DFT results

1. CsAu<sub>2</sub>Bi<sub>2</sub> intermetallic (I4/mmm): DFT-PBE net magnetization 0.0 μB per atom
2. LiMg<sub>2</sub>TcN<sub>4</sub> (lithium magnesium technetium nitride) (Cmc2<sub>1</sub>): DFT-r2SCAN net magnetization 0.0 μB per atom